DFT results

Crystal & Space group & System & Method & Density of states within about 0.2 eV of the Fermi level [states/eV per atom] & Mean Fermi velocity [10⁵ m/s] \\
\hline
MgTi$_2$Rh & P4mm & at 6 GPa & optB86b-vdW & 0.460 & 3.617 \\